{"formula": "BeGa2O4", "sg": "Pnma", "xc": "r2SCAN", "r2SCAN phonon thermal conductivity in the a direction at 300 K from Boltzmann transport theory [W/(m K)]": 7.22, "κ_L along b at 300 K (r2SCAN, phonon BTE) [W/(m K)]": 10.92, "phonon thermal conductivity along the c axis at 300 K from r2SCAN Boltzmann transport calculations [W/(m K)]": 14.00, "phonon mean free path at which the normalized cumulative κ_L reaches 0.5 (BTE with r2SCAN, T = 300 K) [nm]": 54.3, "direction-averaged phonon thermal conductivity of the isotopically pure crystal at 300 K from the Boltzmann transport equation with r2SCAN [W/(m K)]": 10.84, "four-phonon contribution to the total scattering rate of heat-carrying phonons at 300 K (BTE, r2SCAN) [%]": 5.3}
{"formula": "NaMgH3", "sg": "Pnma", "xc": "r2SCAN", "r2SCAN phonon thermal conductivity in the a direction at 300 K from Boltzmann transport theory [W/(m K)]": 6.33, "κ_L along b at 300 K (r2SCAN, phonon BTE) [W/(m K)]": 6.27, "phonon thermal conductivity along the c axis at 300 K from r2SCAN Boltzmann transport calculations [W/(m K)]": 5.64, "phonon mean free path at which the normalized cumulative κ_L reaches 0.5 (BTE with r2SCAN, T = 300 K) [nm]": 43.5, "direction-averaged phonon thermal conductivity of the isotopically pure crystal at 300 K from the Boltzmann transport equation with r2SCAN [W/(m K)]": 6.21, "four-phonon contribution to the total scattering rate of heat-carrying phonons at 300 K (BTE, r2SCAN) [%]": 12.0}
{"formula": "stolzite (O4PbW)", "xc": "r2SCAN", "r2SCAN phonon thermal conductivity in the a direction at 300 K from Boltzmann transport theory [W/(m K)]": 1.48, "κ_L along b at 300 K (r2SCAN, phonon BTE) [W/(m K)]": 1.48, "phonon thermal conductivity along the c axis at 300 K from r2SCAN Boltzmann transport calculations [W/(m K)]": 1.39, "phonon mean free path at which the normalized cumulative κ_L reaches 0.5 (BTE with r2SCAN, T = 300 K) [nm]": 4.0, "direction-averaged phonon thermal conductivity of the isotopically pure crystal at 300 K from the Boltzmann transport equation with r2SCAN [W/(m K)]": 1.45, "four-phonon contribution to the total scattering rate of heat-carrying phonons at 300 K (BTE, r2SCAN) [%]": 16.9}
{"formula": "CaCo2NiO6", "sg": "Cmcm", "xc": "r2SCAN+rVV10", "r2SCAN phonon thermal conductivity in the a direction at 300 K from Boltzmann transport theory [W/(m K)]": 47.22, "κ_L along b at 300 K (r2SCAN, phonon BTE) [W/(m K)]": 51.83, "phonon thermal conductivity along the c axis at 300 K from r2SCAN Boltzmann transport calculations [W/(m K)]": 9.40, "phonon mean free path at which the normalized cumulative κ_L reaches 0.5 (BTE with r2SCAN, T = 300 K) [nm]": 53.9, "direction-averaged phonon thermal conductivity of the isotopically pure crystal at 300 K from the Boltzmann transport equation with r2SCAN [W/(m K)]": 37.14, "four-phonon contribution to the total scattering rate of heat-carrying phonons at 300 K (BTE, r2SCAN) [%]": 5.0}
{"formula": "In2Ga3O6N", "sg": "Imm2", "xc": "r2SCAN", "r2SCAN phonon thermal conductivity in the a direction at 300 K from Boltzmann transport theory [W/(m K)]": 35.84, "κ_L along b at 300 K (r2SCAN, phonon BTE) [W/(m K)]": 6.77, "phonon thermal conductivity along the c axis at 300 K from r2SCAN Boltzmann transport calculations [W/(m K)]": 16.02, "phonon mean free path at which the normalized cumulative κ_L reaches 0.5 (BTE with r2SCAN, T = 300 K) [nm]": 68.7, "direction-averaged phonon thermal conductivity of the isotopically pure crystal at 300 K from the Boltzmann transport equation with r2SCAN [W/(m K)]": 19.79, "four-phonon contribution to the total scattering rate of heat-carrying phonons at 300 K (BTE, r2SCAN) [%]": 6.1}
{"formula": "scheelite-type LuVO4", "sg": "I41/a", "experiment": "LuVO4 (I41/amd): thermal conductivity = 8 W/(m K) (single crystal, along c, undoped, approximate literature average); LuVO4 (zircon type, I41/amd): thermal conductivity = 9.77 W/(m K) (along c)", "xc": "r2SCAN", "r2SCAN phonon thermal conductivity in the a direction at 300 K from Boltzmann transport theory [W/(m K)]": 6.74, "κ_L along b at 300 K (r2SCAN, phonon BTE) [W/(m K)]": 6.74, "phonon thermal conductivity along the c axis at 300 K from r2SCAN Boltzmann transport calculations [W/(m K)]": 5.43, "phonon mean free path at which the normalized cumulative κ_L reaches 0.5 (BTE with r2SCAN, T = 300 K) [nm]": 34.3, "direction-averaged phonon thermal conductivity of the isotopically pure crystal at 300 K from the Boltzmann transport equation with r2SCAN [W/(m K)]": 6.31, "four-phonon contribution to the total scattering rate of heat-carrying phonons at 300 K (BTE, r2SCAN) [%]": 2.7}
{"formula": "HgSe2Zn", "sg": "I-42d", "xc": "r2SCAN", "r2SCAN phonon thermal conductivity in the a direction at 300 K from Boltzmann transport theory [W/(m K)]": 0.99, "κ_L along b at 300 K (r2SCAN, phonon BTE) [W/(m K)]": 0.99, "phonon thermal conductivity along the c axis at 300 K from r2SCAN Boltzmann transport calculations [W/(m K)]": 1.15, "phonon mean free path at which the normalized cumulative κ_L reaches 0.5 (BTE with r2SCAN, T = 300 K) [nm]": 30.5, "direction-averaged phonon thermal conductivity of the isotopically pure crystal at 300 K from the Boltzmann transport equation with r2SCAN [W/(m K)]": 1.05, "four-phonon contribution to the total scattering rate of heat-carrying phonons at 300 K (BTE, r2SCAN) [%]": 31.0}
{"formula": "AlN4TaZn2", "sg": "Pna21", "xc": "r2SCAN", "r2SCAN phonon thermal conductivity in the a direction at 300 K from Boltzmann transport theory [W/(m K)]": 33.95, "κ_L along b at 300 K (r2SCAN, phonon BTE) [W/(m K)]": 38.05, "phonon thermal conductivity along the c axis at 300 K from r2SCAN Boltzmann transport calculations [W/(m K)]": 40.43, "phonon mean free path at which the normalized cumulative κ_L reaches 0.5 (BTE with r2SCAN, T = 300 K) [nm]": 311.9, "direction-averaged phonon thermal conductivity of the isotopically pure crystal at 300 K from the Boltzmann transport equation with r2SCAN [W/(m K)]": 38.48, "four-phonon contribution to the total scattering rate of heat-carrying phonons at 300 K (BTE, r2SCAN) [%]": 4.9}
{"formula": "6H-CSi", "sg": "P63mc", "experiment": "thermal conductivity = 4.9 W/(cm K) (6H, single crystal, in the basal plane, 300 K, n-type, N impurity 1e17 per cm3, longitudinal heat flow), thermal conductivity = 273 W/(m K) (6H, single crystal, along c, 300 K, semi-insulating)", "xc": "r2SCAN", "r2SCAN phonon thermal conductivity in the a direction at 300 K from Boltzmann transport theory [W/(m K)]": 420.67, "κ_L along b at 300 K (r2SCAN, phonon BTE) [W/(m K)]": 420.67, "phonon thermal conductivity along the c axis at 300 K from r2SCAN Boltzmann transport calculations [W/(m K)]": 267.18, "phonon mean free path at which the normalized cumulative κ_L reaches 0.5 (BTE with r2SCAN, T = 300 K) [nm]": 640.8, "direction-averaged phonon thermal conductivity of the isotopically pure crystal at 300 K from the Boltzmann transport equation with r2SCAN [W/(m K)]": 416.96, "four-phonon contribution to the total scattering rate of heat-carrying phonons at 300 K (BTE, r2SCAN) [%]": 1.1}
{"formula": "Cs4NiPdSbP3", "sg": "P21/m", "xc": "r2SCAN", "r2SCAN phonon thermal conductivity in the a direction at 300 K from Boltzmann transport theory [W/(m K)]": 0.36, "κ_L along b at 300 K (r2SCAN, phonon BTE) [W/(m K)]": 0.66, "phonon thermal conductivity along the c axis at 300 K from r2SCAN Boltzmann transport calculations [W/(m K)]": 0.30, "phonon mean free path at which the normalized cumulative κ_L reaches 0.5 (BTE with r2SCAN, T = 300 K) [nm]": 3.8, "direction-averaged phonon thermal conductivity of the isotopically pure crystal at 300 K from the Boltzmann transport equation with r2SCAN [W/(m K)]": 0.45, "four-phonon contribution to the total scattering rate of heat-carrying phonons at 300 K (BTE, r2SCAN) [%]": 17.5}
{"formula": "CdCs2GeSe4", "sg": "I-42m", "xc": "r2SCAN+rVV10", "r2SCAN phonon thermal conductivity in the a direction at 300 K from Boltzmann transport theory [W/(m K)]": 0.76, "κ_L along b at 300 K (r2SCAN, phonon BTE) [W/(m K)]": 0.76, "phonon thermal conductivity along the c axis at 300 K from r2SCAN Boltzmann transport calculations [W/(m K)]": 2.13, "phonon mean free path at which the normalized cumulative κ_L reaches 0.5 (BTE with r2SCAN, T = 300 K) [nm]": 9.3, "direction-averaged phonon thermal conductivity of the isotopically pure crystal at 300 K from the Boltzmann transport equation with r2SCAN [W/(m K)]": 1.23, "four-phonon contribution to the total scattering rate of heat-carrying phonons at 300 K (BTE, r2SCAN) [%]": 12.2}
{"formula": "In2P2Sr", "sg": "P63/mmc", "xc": "r2SCAN+rVV10", "r2SCAN phonon thermal conductivity in the a direction at 300 K from Boltzmann transport theory [W/(m K)]": 8.81, "κ_L along b at 300 K (r2SCAN, phonon BTE) [W/(m K)]": 8.81, "phonon thermal conductivity along the c axis at 300 K from r2SCAN Boltzmann transport calculations [W/(m K)]": 5.77, "phonon mean free path at which the normalized cumulative κ_L reaches 0.5 (BTE with r2SCAN, T = 300 K) [nm]": 69.3, "direction-averaged phonon thermal conductivity of the isotopically pure crystal at 300 K from the Boltzmann transport equation with r2SCAN [W/(m K)]": 7.83, "four-phonon contribution to the total scattering rate of heat-carrying phonons at 300 K (BTE, r2SCAN) [%]": 7.0}
{"formula": "Be2Si2As3P", "sg": "C2", "xc": "r2SCAN", "r2SCAN phonon thermal conductivity in the a direction at 300 K from Boltzmann transport theory [W/(m K)]": 92.75, "κ_L along b at 300 K (r2SCAN, phonon BTE) [W/(m K)]": 90.58, "phonon thermal conductivity along the c axis at 300 K from r2SCAN Boltzmann transport calculations [W/(m K)]": 88.62, "phonon mean free path at which the normalized cumulative κ_L reaches 0.5 (BTE with r2SCAN, T = 300 K) [nm]": 597.5, "direction-averaged phonon thermal conductivity of the isotopically pure crystal at 300 K from the Boltzmann transport equation with r2SCAN [W/(m K)]": 91.39, "four-phonon contribution to the total scattering rate of heat-carrying phonons at 300 K (BTE, r2SCAN) [%]": 7.5}
{"formula": "Al2O12Si4", "sg": "P-1", "xc": "r2SCAN+rVV10", "r2SCAN phonon thermal conductivity in the a direction at 300 K from Boltzmann transport theory [W/(m K)]": 26.86, "κ_L along b at 300 K (r2SCAN, phonon BTE) [W/(m K)]": 27.53, "phonon thermal conductivity along the c axis at 300 K from r2SCAN Boltzmann transport calculations [W/(m K)]": 3.12, "phonon mean free path at which the normalized cumulative κ_L reaches 0.5 (BTE with r2SCAN, T = 300 K) [nm]": 38.6, "direction-averaged phonon thermal conductivity of the isotopically pure crystal at 300 K from the Boltzmann transport equation with r2SCAN [W/(m K)]": 19.81, "four-phonon contribution to the total scattering rate of heat-carrying phonons at 300 K (BTE, r2SCAN) [%]": 8.2}
{"formula": "LaNdRhIrO6", "sg": "P21", "xc": "r2SCAN", "r2SCAN phonon thermal conductivity in the a direction at 300 K from Boltzmann transport theory [W/(m K)]": 5.58, "κ_L along b at 300 K (r2SCAN, phonon BTE) [W/(m K)]": 6.38, "phonon thermal conductivity along the c axis at 300 K from r2SCAN Boltzmann transport calculations [W/(m K)]": 5.49, "phonon mean free path at which the normalized cumulative κ_L reaches 0.5 (BTE with r2SCAN, T = 300 K) [nm]": 45.1, "direction-averaged phonon thermal conductivity of the isotopically pure crystal at 300 K from the Boltzmann transport equation with r2SCAN [W/(m K)]": 5.84, "four-phonon contribution to the total scattering rate of heat-carrying phonons at 300 K (BTE, r2SCAN) [%]": 5.7}
{"formula": "Cu3TaTe4", "sg": "Fmm2", "xc": "r2SCAN", "r2SCAN phonon thermal conductivity in the a direction at 300 K from Boltzmann transport theory [W/(m K)]": 2.62, "κ_L along b at 300 K (r2SCAN, phonon BTE) [W/(m K)]": 2.74, "phonon thermal conductivity along the c axis at 300 K from r2SCAN Boltzmann transport calculations [W/(m K)]": 1.62, "phonon mean free path at which the normalized cumulative κ_L reaches 0.5 (BTE with r2SCAN, T = 300 K) [nm]": 52.4, "direction-averaged phonon thermal conductivity of the isotopically pure crystal at 300 K from the Boltzmann transport equation with r2SCAN [W/(m K)]": 2.34, "four-phonon contribution to the total scattering rate of heat-carrying phonons at 300 K (BTE, r2SCAN) [%]": 11.8}